Relaxed structures from a DFT study of Sc on S's site in free-standing monolayer 2H-MoS2

They can include metastable forms and reference structures, such as a clean host or a free molecule. Learned potentials proposed many of the starting structures, and made any amorphous part.

A slab (Mo36S71Sc, charge +1, net moment 2 μB), relaxed in rev-vdW-DF2:
108
Lattice="19.0201 0 0 -9.5101 16.4719 0 0 0 19" pbc="T T F"
S -0.005 1.833 7.59
S 3.223 1.822 7.678
S 15.833 1.842 7.714
S -1.604 4.585 7.714
S 1.594 4.62 7.682
S -7.892 15.515 7.679
S 7.891 15.526 7.682
S 6.35 1.843 7.793
S 9.512 1.838 7.812
S 12.677 1.84 7.796
S 4.767 4.581 7.788
S 7.93 4.581 7.816
S 11.093 4.58 7.817
S 14.256 4.581 7.793
S -3.18 7.319 7.795
S -0.005 7.34 7.771
S 3.18 7.322 7.794
S 6.345 7.322 7.816
S 9.511 7.32 7.823
S 12.675 7.32 7.817
S -4.761 10.06 7.812
S -1.591 10.069 7.8
S 1.588 10.069 7.799
S 4.76 10.063 7.813
S 7.927 10.061 7.816
S 11.093 10.059 7.816
S -6.347 12.796 7.794
S -3.17 12.805 7.799
S -0.001 12.812 7.802
S 3.169 12.807 7.799
S 6.344 12.802 7.794
S 9.512 12.798 7.788
S -4.734 15.545 7.767
S -1.58 15.56 7.798
S 1.58 15.56 7.8
S 4.736 15.551 7.771
Mo 0.011 0.025 9.148
Mo 1.569 2.723 9.147
Mo -1.535 2.717 9.221
Mo 3.151 0.011 9.277
Mo 15.87 0.019 9.289
Mo 4.734 2.746 9.339
Mo 14.289 2.745 9.345
Mo -3.158 5.47 9.345
Mo -0.007 5.463 9.288
Mo 3.155 5.467 9.336
Mo -7.936 13.744 9.34
Mo 7.938 13.752 9.336
Mo 6.333 0.007 9.354
Mo 9.509 0.003 9.373
Mo 12.686 0.006 9.357
Mo 7.922 2.749 9.38
Mo 11.103 2.747 9.38
Mo 6.337 5.488 9.379
Mo 9.511 5.491 9.39
Mo 12.684 5.488 9.38
Mo -1.587 8.228 9.357
Mo 1.584 8.226 9.355
Mo 4.753 8.229 9.379
Mo 7.925 8.236 9.39
Mo 11.095 8.235 9.39
Mo 14.267 8.228 9.38
Mo -3.173 10.98 9.373
Mo -0.002 10.978 9.368
Mo 3.171 10.981 9.373
Mo 6.345 10.987 9.38
Mo 9.51 10.986 9.379
Mo 12.676 10.983 9.38
Mo -4.765 13.729 9.354
Mo -1.59 13.729 9.368
Mo 1.587 13.729 9.368
Mo 4.763 13.732 9.355
S 1.511 4.457 10.841
S 7.991 15.68 10.841
S 3.051 1.82 10.864
S 6.311 1.833 10.924
S 9.512 1.83 10.945
S 12.712 1.83 10.929
S 15.96 1.826 10.863
S -1.526 4.483 10.863
S 4.729 4.564 10.919
S 14.289 4.562 10.926
S -3.154 7.293 10.929
S -0.002 7.276 10.896
S 3.152 7.288 10.924
S -4.753 10.065 10.945
S -1.584 10.055 10.934
S 1.582 10.054 10.933
S 4.753 10.067 10.944
S -6.357 12.835 10.925
S -3.181 12.82 10.933
S -0.001 12.812 10.934
S 3.179 12.82 10.933
S 6.359 12.844 10.924
S 9.507 12.84 10.919
S -4.794 15.58 10.891
S -1.598 15.563 10.932
S 1.595 15.562 10.934
S 4.793 15.58 10.896
S -7.976 15.666 10.865
S 7.918 4.573 10.953
S 11.103 4.572 10.954
S 6.333 7.316 10.952
S 9.51 7.321 10.961
S 12.687 7.316 10.954
S 7.925 10.075 10.952
S 11.094 10.073 10.954
Sc 0.405 1.597 11.41

A slab (Mo36S71Sc, net moment 1 μB), relaxed in rev-vdW-DF2:
108
Lattice="19.0201 0 0 -9.5101 16.4719 0 0 0 19" pbc="T T F"
S 0.002 1.829 7.653
S 3.226 1.808 7.737
S 1.592 4.653 7.72
S -7.878 15.52 7.738
S 7.862 15.512 7.72
S 6.35 1.84 7.849
S 15.834 1.832 7.765
S -1.594 4.588 7.765
S 4.77 4.58 7.833
S 3.181 7.336 7.836
S -0.006 7.355 7.816
S 1.583 10.078 7.848
S -6.344 12.798 7.85
S 3.159 12.807 7.848
S 6.332 12.794 7.836
S 9.514 12.797 7.833
S -4.734 15.545 7.826
S 4.722 15.545 7.816
S 9.514 1.836 7.87
S 12.68 1.838 7.852
S 7.934 4.577 7.87
S 11.1 4.576 7.875
S 14.265 4.576 7.851
S -3.177 7.317 7.852
S 6.347 7.322 7.864
S 9.516 7.317 7.877
S 12.682 7.317 7.875
S -4.758 10.06 7.87
S -1.593 10.075 7.855
S 4.756 10.065 7.858
S 7.928 10.059 7.864
S 11.098 10.058 7.87
S -3.171 12.807 7.858
S -0.007 12.815 7.858
S -1.582 15.56 7.858
S 1.573 15.56 7.855
Mo 1.581 2.771 9.192
Mo 9.484 16.463 9.193
Mo 3.155 0.009 9.333
Mo 15.859 0 9.332
Mo -1.526 2.71 9.272
Mo 0.005 5.483 9.332
Mo 6.333 0.006 9.412
Mo 9.508 0.002 9.431
Mo 12.681 0.001 9.409
Mo 4.733 2.748 9.387
Mo 7.922 2.747 9.435
Mo 11.106 2.744 9.437
Mo 14.296 2.737 9.399
Mo -3.148 5.468 9.399
Mo 3.159 5.482 9.375
Mo 6.337 5.489 9.426
Mo 9.515 5.488 9.444
Mo 12.692 5.484 9.438
Mo -4.748 8.227 9.437
Mo -1.585 8.234 9.41
Mo 1.584 8.237 9.401
Mo 4.753 8.234 9.424
Mo 7.927 8.235 9.438
Mo 11.099 8.233 9.444
Mo -6.343 10.983 9.435
Mo -3.173 10.982 9.431
Mo -0.003 10.983 9.422
Mo 3.168 10.983 9.421
Mo 6.341 10.984 9.424
Mo 9.51 10.985 9.426
Mo -4.764 13.73 9.413
Mo -1.591 13.73 9.427
Mo 1.582 13.729 9.422
Mo 4.754 13.727 9.4
Mo 7.927 13.74 9.375
Mo 11.082 13.745 9.387
S 3.045 1.837 10.912
S 15.973 1.808 10.912
S -1.505 4.479 10.912
S 1.524 4.484 10.887
S 0.003 7.286 10.944
S -4.797 15.581 10.949
S 4.787 15.571 10.944
S -7.994 15.663 10.912
S 7.973 15.656 10.888
S 6.306 1.836 10.978
S 9.512 1.829 11.002
S 12.718 1.825 10.983
S 4.725 4.569 10.963
S 7.917 4.574 11.004
S 11.108 4.569 11.009
S 14.302 4.554 10.98
S -3.147 7.291 10.983
S 3.153 7.296 10.968
S 6.332 7.318 10.998
S 9.511 7.32 11.011
S 12.692 7.313 11.009
S -4.753 10.065 11.002
S -1.583 10.058 10.99
S 1.583 10.057 10.983
S 4.752 10.068 10.991
S 7.924 10.075 10.998
S 11.092 10.074 11.004
S -6.362 12.839 10.978
S -3.183 12.821 10.992
S -0.002 12.813 10.991
S 3.176 12.818 10.983
S 6.353 12.839 10.968
S 9.501 12.841 10.963
S -1.599 15.563 10.992
S 1.593 15.559 10.989
Sc 0.364 1.624 11.347

A slab (Mo36S71Sc, charge -1), relaxed in rev-vdW-DF2:
108
Lattice="19.0201 0 0 -9.5101 16.4719 0 0 0 19" pbc="T T F"
S 0 1.83 7.689
S 3.233 1.799 7.774
S 15.791 1.801 7.778
S -1.59 4.642 7.778
S 1.589 4.644 7.776
S -7.868 15.519 7.775
S 7.867 15.519 7.775
S 6.355 1.833 7.894
S 9.511 1.832 7.919
S 12.667 1.833 7.895
S 4.762 4.579 7.884
S 7.928 4.576 7.921
S 11.093 4.576 7.922
S 14.258 4.58 7.886
S -3.179 7.331 7.895
S 3.179 7.332 7.894
S 6.342 7.323 7.921
S 9.51 7.321 7.93
S 12.678 7.323 7.922
S -0.001 7.364 7.863
S -4.756 10.065 7.919
S -1.588 10.078 7.906
S 1.587 10.078 7.905
S 4.756 10.065 7.919
S 7.925 10.063 7.921
S 11.096 10.063 7.922
S -6.335 12.798 7.894
S -3.161 12.803 7.906
S 0 12.811 7.911
S 3.16 12.803 7.905
S 6.335 12.798 7.893
S 9.51 12.803 7.884
S -4.717 15.535 7.862
S 4.718 15.536 7.863
S -1.573 15.553 7.905
S 1.573 15.553 7.905
Mo 0 0.003 9.244
Mo -1.58 2.743 9.249
Mo 1.584 2.742 9.244
Mo 3.173 -0.001 9.37
Mo 15.848 -0.001 9.371
Mo 4.734 2.736 9.428
Mo 14.287 2.736 9.429
Mo -3.151 5.476 9.43
Mo -0.001 5.493 9.372
Mo 3.152 5.476 9.427
Mo -7.928 13.75 9.428
Mo 7.928 13.749 9.427
Mo 7.92 2.743 9.483
Mo 11.101 2.742 9.483
Mo 6.332 5.486 9.478
Mo 9.51 5.489 9.494
Mo 12.689 5.486 9.479
Mo -4.75 8.233 9.484
Mo -1.584 8.239 9.457
Mo 1.584 8.238 9.456
Mo 4.75 8.233 9.483
Mo 7.923 8.237 9.494
Mo 11.097 8.237 9.494
Mo -6.34 10.988 9.483
Mo -3.168 10.982 9.482
Mo 0 10.982 9.478
Mo 3.168 10.982 9.481
Mo 6.34 10.987 9.482
Mo 9.51 10.991 9.478
Mo -4.752 13.726 9.456
Mo -1.584 13.726 9.478
Mo 1.584 13.726 9.478
Mo 4.752 13.726 9.456
Mo -3.168 16.469 9.456
Mo 0 16.47 9.481
Mo 3.169 16.47 9.457
S 3.04 1.821 10.936
S 15.981 1.821 10.937
S -1.512 4.467 10.938
S 1.513 4.466 10.934
S -7.982 15.675 10.935
S 7.983 15.674 10.935
S 6.302 1.827 11.024
S 9.51 1.827 11.05
S 12.719 1.827 11.024
S 4.717 4.554 11.009
S 14.303 4.553 11.011
S -3.148 7.289 11.025
S 0 7.283 10.992
S 3.148 7.288 11.023
S -1.582 10.056 11.042
S 1.583 10.056 11.041
S 4.753 10.067 11.049
S -6.357 12.847 11.024
S -3.178 12.819 11.041
S 0 12.812 11.046
S 3.178 12.819 11.041
S 6.357 12.847 11.023
S 9.51 12.855 11.009
S -4.788 15.576 10.991
S -1.595 15.56 11.041
S 1.595 15.56 11.041
S 4.788 15.576 10.992
S 7.912 4.57 11.053
S 11.107 4.57 11.053
S 6.329 7.313 11.052
S 9.51 7.321 11.062
S 12.691 7.313 11.054
S -4.753 10.068 11.05
S 7.926 10.08 11.052
S 11.094 10.08 11.053
Sc 0.012 1.823 11.311
